* Pd3PaSe4(110) surface (space group No. 131): r2SCAN+rVV10 surface formation energy 0.74 J m⁻²
* thorium nitride chloride (ThNCl) (space group No. 129), (001) face: r2SCAN+rVV10 surface formation energy 0.41 J m⁻²